Computed values

formula, symmetry, theory, remark, conduction-band effective mass [m_0]
MgZnSi2O6, "I222, No. 23", DFT (r2SCAN), -, 0.49
Th3S3H3IBr2, "Cm, No. 8", r²SCAN+rVV10, doubtful, 1.38
MgCdZnMoO6, "R3, No. 146", DFT (PBEsol), doubtful, 1.38
TiSi3C4, "Amm2, No. 38", GFN1-xTB (tight binding), -, 2.41
Na3TaS2Se2, "Fmm2, No. 42", DFT (r2SCAN), -, 1.54
HfPdGe, "F-43m, No. 216", DFT (PBEsol), -, 0.63
Zn2AlPN4, "I-4, No. 82", TASK, -, 0.41
CaAcGaO4, "I4mm, No. 107", DFT (PBEsol), -, 0.56
KTlH2Cl4, "I422, No. 97", hybrid DFT (HSE06), -, 0.60
In3GaTe4, "R3m, No. 160", HSE06+D3(BJ), -, 0.24
InGa4AlN6, "P3m1, No. 156", DFT (PBEsol), -, 0.16
BaSrHf2O6, R3, MS0, -, 0.47
calcium metatantalate, "P4/mmm, No. 123", DFT (PBEsol), doubtful, 0.40
MgLa2HfO6, "C2/m, No. 12", DFT (r2SCAN), -, 1.18
MgAsSe2Br, "C2/m, No. 12", mTASK, -, 0.39
BaAg2GeSSe3, "P1, No. 1", DFT (r2SCAN), doubtful, 0.45